Computed values

Task: estimate the r²SCAN+rVV10 result for the reaction Mo(CO)6 → Mo(CO)5* + CO* at a full inhibitor layer of iodoethane (bound by EtI → C2H5* + I*; 1.7 per nm²) on TiN (100), bare (supercell area of 1.78 nm²) (remark: not checked against measurements; its electronic state is in doubt; the inhibitors move aside, over an unknown barrier).
Answer: activation barrier from the adsorbed state 0.95 eV and reaction energy from the separated reactants to the adsorbed products -1.25 eV

Q: What does r²SCAN+rVV10 give for the reaction Ru(PhEt)(Et-chd·H)* + H2 → RuH(PhEt)(Et-chd·H)* + H* (with that H on an atom that held the fragment) on amorphous HfO<sub>2</sub> (6.7 OH/nm²) after the reaction O-H* + Ru(PhEt)(Et-chd) → O-Ru(PhEt)(Et-chd·H)* (supercell area of 1.19 nm²) (remark: not checked against measurements; a lower path may exist; one patch of a glass that a learned potential made; the precursor's own reaction is doubtful)?
A: The activation barrier from the adsorbed state is 1.28 eV and the saddle-point energy relative to the isolated reactants is 1.14 eV.